{"compound": "orthorhombic MoTi₃Si₄", "space_group": "Pmmm", "method": "WC", "density of states within about 0.2 eV of the Fermi energy [states/eV per atom]": 0.603}
{"compound": "monoclinic CdCu₅O₆", "space_group": "Cm", "method": "PBE", "remark": "doubtful", "atomic volume [Å3/atom]": 12}
{"compound": "NbMoGe2Si2", "space_group": "Pm", "system": "+1.5% biaxial strain in the (001) plane", "method": "PET-OMat-S (machine-learned potential)", "energy relative to the unstrained structure [meV atom⁻¹]": 6.627, "mean in-plane stress σ∥ (positive = tensile) [GPa]": 4.343}
{"compound": "ZnS", "space_group": "P3m1", "method": "HSE06@PBE", "calculated energy gap [eV]": 3.2, "observed": "ZnS (zincblende, F-43m): band gap = 3.68 eV (300 K)"}